## monoclinic CsSbS2 in C2/c, No. 15, start: r²SCAN
GW (G0W0 from r2SCAN) results
calculated electronic band gap: 3.09 eV

## rhombohedral CsPr2LuRe2O12 in R-3, No. 148
r2SCAN0 results
remark: 4f levels left out
calculated electronic band gap: 5.30 eV

## trigonal HgGa2Te2 in P-3m1, No. 164
HSE06 results
calculated electronic band gap: 0.27 eV

## trigonal Pt4TeSe3 in P3m1, No. 156
vdW-DF3-opt2 results
calculated electronic band gap: 0.00 eV